PET-MAD-S 1.6 (machine-learned potential) predicts that Ba4BiSb (I4mm) (remark: without LO-TO splitting) has a top zone-centre optical mode of 106 cm⁻¹. DFT-LDA gives a (0001)-oriented surface of A-type yttrium oxide (P-3m1) (d_slab = 5.8 Å) an IP of 6.7 eV. PET-OMAD-S (machine-learned potential) gives a Pt substitutional (Pt_Ag) (site 2 of 2) in 4H-silver (1 out of 36) a substitutional energy of 0.0 eV. SevenNet-0+D3(BJ) (machine-learned potential) gives a neutral P-on-Al antisite defect (P_Al) in ordered In0.5Al0.5P (P-4m2) (32-atom supercell, referenced to the pure elements) an E_f of 1.7 eV. rev-vdW-DF2 gives a 2D form of CdCl2-type cobalt chloride (number of layers: 3) (remark: doubtful: the run may have ended in a false, metastable or unconverged electronic or spin state) an E_vac − E_CBM of 6.3 eV. r²SCAN predicts that a 2D form of MoSSe (P63mc) (1L) (remark: doubtful) has an E_vac − E_CBM of 3.7 eV. GGA-PBE predicts that a (110)-oriented surface of B2 CoFe (d_slab = 4.0 Å) has a magnetic moment per atom of 2.2 μB per atom. As measured, Sn (Fd-3m) has a = 6.489 Å (α (gray tin, diamond cubic), 298 K) and a density of 5.75 g/cm³ (grey, diamond, 298 K). GGA-PBEsol gives diamond cubic tin a lattice constant a of 6.523 Å, a density of 5.683 g/cm3, a mean nearest-neighbor separation of 2.824 Å and a shortest distance between non-H atoms of 2.824 Å. PET-MAD-S 1.6 (machine-learned potential) gives Pb2SnSSe2 (P3m1) (remark: doubtful: the cell is unstable against strain in DFT) a VRH shear modulus G of 23.68 GPa, a VRH Young's modulus of 61.36 GPa, a C11 of 80.18 GPa, a C12 of 30.37 GPa, a C13 of 39.82 GPa and a C33 of 69.62 GPa. MACE-MPA-0+D3(BJ) (machine-learned potential) gives a (11-20)-oriented surface of Mg2LaTaO6 (R-3) (d_slab = 8.4 Å) a surface energy γ of 1.1 J/m^2. PBE+rVV10L gives a (001)-oriented surface of MoCr2Si6 (C222) (d_slab = 19.3 Å) (remark: doubtful) a calculated band-gap energy of 0.0 eV. GGA-PBEsol gives Ti substituting for Ta (Ti_Ta) in scandium tantalate (I41md) (1 out of 6) a lattice constant a of 6.716 Å, a cell length c of 6.257 Å, a mean dopant–neighbour distance over the 6 closest atoms of 1.986 Å and a relative change in mean atomic volume of -0.530 %. rev-vdW-DF2 predicts that a 2D form of zirconium monobromide (R-3m) (number of layers: 2) has a calculated band-gap energy of 0.0 eV. MACE-MPA-0+D3(BJ) (machine-learned potential) gives the (11-20) surface of GaAl2Sb3 (P3m1) (8.7 Å film) a surface energy γ of 0.7 J/m^2. RPBE+D3(BJ) gives a 2D form of tetradymite-type Sb2SeTe2 (R-3m) (number of layers: 2) an electron effective mass m* of 0.10 m0. PBE+U+D3(BJ) predicts that a (100)-oriented surface of Cu3In2AlO6 (C2/m) (d_slab = 14.1 Å) has an E_vac − E_CBM of 5.6 eV. GGA-PBE predicts that P substituting for As (P_As) (next to 1 As, 2 Ni and 1 Pt) in NiPtAs4 (P21/c) (1 out of 16) has a density of states N(E) averaged over approximately E_F ± 0.4 eV of 0.192 states/eV per atom. GGA-PBE gives Sc2VN3 (P-3m1) a density of states N(E) averaged over approximately E_F ± 0.2 eV of 0.268 states/eV per atom. GGA-PBEsol predicts that the (010) surface of ScCu3In2O6 (C2/m) (14.8 Å film) has an E_vac − E_CBM of 3.7 eV. PBE0@PBE gives a (110)-oriented surface of 3C-silicon carbide (hydrogen-terminated film, 9.2 Å thick) an E_vac − E_CBM of 2.5 eV. PBE+D3(BJ) predicts that a 2D form of HfZr2Se6 (P-31m) (number of layers: 2) has an E_vac − E_CBM of 5.2 eV. HSE06@PBE gives a (100)-oriented surface of lithium thiogallate (Pmn21) (d_slab = 5.7 Å) an E_vac − E_CBM of 3.6 eV. DFT-LDA predicts that ZrSnHf2Si2O12 (C2) has a mean Sn–neighbor distance (4 nearest neighbors) of 1.917 Å and a mean Zr–neighbor distance (4 nearest neighbors) of 1.943 Å. GGA-PBE gives Si3Ge3N8 (Pm) (remark: doubtful: it includes the strain energy of another functional's geometry) a mixing enthalpy with respect to P63/m Si3N4 and P63/m Ge3N4 of 15.18 meV per atom. GGA-PBEsol gives the (010) surface of TaVO5 (P21/m) (7.4 Å film) an E_vac − E_CBM of 4.9 eV. r²SCAN+D3(BJ) gives As substituting for S (site 2 of 3) in W2S3Se (P-3m1) (4.17% As) a calculated largest eigenvalue gap in the neighborhood of the Fermi level of 0.496 eV and a calculated highest occupied to lowest unoccupied eigenvalue gap of 0.000 eV. DFT-LDA gives a (010)-oriented surface of ordered Mg0.5Zn0.5O (Cm) (d_slab = 8.2 Å) a surface energy γ of 1.6 J/m^2. SevenNet-l3i5+D3(BJ) (machine-learned potential) predicts that S substituting for Cl (S_Cl) in calcium chloride (R-3m) (1 out of 32) has a substitutional energy of 2.6 eV. LDA (VWN) gives a neutral Rh-on-Sc antisite in B2 ScRh (Pm-3m) (32-atom cell) a highest spin magnetic moment among all atomic sites of 0.001 μ_B. WC predicts that a (111)-oriented surface of vacancy-ordered double perovskite cesium zirconium iodide (d_slab = 13.3 Å) has an E_vac − E_CBM of 3.8 eV. MACE-MPA-0 (machine-learned potential) gives the (110) surface of MgCdTe2 (I-42d) (4.6 Å film) a surface energy γ of 0.2 J/m^2. PBE+rVV10L gives CoRu7Ge4Si4 (P1) (short dopant–dopant distance) (remark: doubtful: it includes the strain energy of another functional's geometry) a pair interaction energy E_int (negative values indicate attraction) of -0.098 eV.